First-principles data

trigonal MgLaNi$_2$P$_2$ (P$\bar{3}$m1) by LDA => DOS within ~0.2 eV of E$_F$ 0.492 states/eV per atom
IrAl3 (P42/mnm), (100) surface, 6.5 Å film by v2-sregTM => DOS within ~0.2 eV of E$_F$ 0.427 states/eV per atom
orthorhombic GeSiC$_2$ (Ama2), (100) surface plane, 10.6 Å thick layer by HSE06 => DOS within ~0.2 eV of E$_F$ 0.169 states/eV per atom
SrPt2In2 (C2/m) by BEEF-vdW => DOS within ~0.2 eV of E$_F$ 0.411 states/eV per atom
orthorhombic RuIrCo$_4$ (Amm2), (010) surface plane, 6.5 Å thick layer by r2SCAN => DOS within ~0.2 eV of E$_F$ 0.858 states/eV per atom, spin polarisation of the electronic states near the Fermi level -33.13 %, maximum local spin moment 2.084 Bohr magnetons
orthorhombic ScHf$_2$NiCu$_2$Al$_3$ (Amm2), (010) surface plane, 5.6 Å thick layer by r2SCAN+rVV10 => DOS within ~0.2 eV of E$_F$ 0.855 states/eV per atom
tetragonal VHfTaC$_3$ (I4mm) by mBEEF => DOS within ~0.2 eV of E$_F$ 0.476 states/eV per atom
Hf4TiN5 (I4/m), (100) surface, 10.6 Å film by r2SCAN => DOS within ~0.2 eV of E$_F$ 0.382 states/eV per atom
Mg$_2$LaAs$_2$, film, in (10$\bar{1}$1) orientation,, thickness: approx. 10 Å, indexing: ordered cell, substitution: Sb for outermost As by vdW-DF => DOS within ~0.2 eV of E$_F$ 0.500 states/eV per atom
Zr4RuRh (P4/mmm), (101) surface, 12.5 Å film by OFR2 => DOS within ~0.2 eV of E$_F$ 0.884 states/eV per atom
tetragonal Sc$_4$AgZn$_5$ (P4/mmm), (110) surface plane, 4.6 Å thick layer by HSE06 => DOS within ~0.2 eV of E$_F$ 0.721 states/eV per atom
hexagonal bismuth (P6$_3$/mmc) by HSE06 (remark: doubtful) => DOS within ~0.2 eV of E$_F$ 0.384 states/eV per atom, mean magnitude of the group velocity on the Fermi surface 2.902 10⁵ m/s
tetragonal BaCuGe$_3$ (I4mm) by PBEsol+SOC => DOS within ~0.2 eV of E$_F$ 0.228 states/eV per atom
rhombohedral BaRhPt$_2$Ga$_4$ (R$\bar{3}$m), (10$\bar{1}$0) surface plane, 4.9 Å thick layer by r2SCAN+SOC => DOS within ~0.2 eV of E$_F$ 0.453 states/eV per atom
orthorhombic MnFe$_3$Co (Imm2), (100) surface plane, 3.6 Å thick layer by HISS => DOS within ~0.2 eV of E$_F$ 0.165 states/eV per atom, spin polarisation of the electronic states near the Fermi level 51.34 %, maximum local spin moment 4.138 Bohr magnetons
orthorhombic Mg$_2$Y$_3$Au$_3$Zn (Amm2), (010) surface plane, 19.5 Å thick layer by r2SCAN+SOC => DOS within ~0.2 eV of E$_F$ 0.755 states/eV per atom
rhombohedral Ti$_7$Sn$_4$ (R$\bar{3}$m), (10$\bar{1}$1) surface plane, 14.3 Å thick layer by HSE06 => DOS within ~0.2 eV of E$_F$ 0.636 states/eV per atom
rhombohedral Pt$_3$Ag (R$\bar{3}$m), (11$\bar{2}$0) surface plane, 5.5 Å thick layer by PBEsol => DOS within ~0.2 eV of E$_F$ 1.653 states/eV per atom
orthorhombic Mg$_3$Ir$_2$Cu (Cmmm), (100) surface plane, 8.6 Å thick layer by mBEEF => DOS within ~0.2 eV of E$_F$ 0.422 states/eV per atom
rhombohedral CoPt$_3$ (R$\bar{3}$m), (11$\bar{2}$0) surface plane, 6.8 Å thick layer by HSE06 => DOS within ~0.2 eV of E$_F$ 0.469 states/eV per atom, spin polarisation of the electronic states near the Fermi level -21.65 %, maximum local spin moment 2.448 Bohr magnetons
cubic SrCuGe (P2$_1$3), (001) surface plane, 9.7 Å thick layer by PBEsol => DOS within ~0.2 eV of E$_F$ 0.681 states/eV per atom
U2N2Te (I4/mmm) by mBEEF => DOS within ~0.2 eV of E$_F$ 1.079 states/eV per atom, spin polarisation of the electronic states near the Fermi level 100 %, maximum local spin moment 1.987 Bohr magnetons
tetragonal SrMgAgSn$_2$ (I$\bar{4}$m2), (100) surface plane, 9.2 Å thick layer by r2SCAN+D3(BJ) (remark: doubtful) => DOS within ~0.2 eV of E$_F$ 0.313 states/eV per atom
rhombohedral Ag$_6$Cu (R$\bar{3}$) by vdW-DF2 => DOS within ~0.2 eV of E$_F$ 0.257 states/eV per atom